monoclinic Mo4S3Te4Se in Pm by rev-vdW-DF2 → hole mass (harmonic mean over directions) 1.630 m_e, energy of mixing from Mo4S3Te5 and Mo4S3Se5 in the Pm structure 10.28 meV/atom
trigonal CsLi3S2 in P-3m1, As_S defect, 1/12 substitution by DFT-r2SCAN → mean distance from the doped site to its 3 nearest neighbours 2.470 Å
hexagonal Na2ZnTaO4 in P-6m2, neutral V_Ta defect, 32-atom supercell by DFT-r2SCAN → density of states within about 0.4 eV of the Fermi level 0.172 states/eV per atom
In3GaSe3S in P3m1, I substituting for Se (site 2 of 3), 1 in 12 by PBE+D3 (remark: doubtful) → net spin moment of the cell 0.000 μB, largest spin moment on one atom 0.000 μB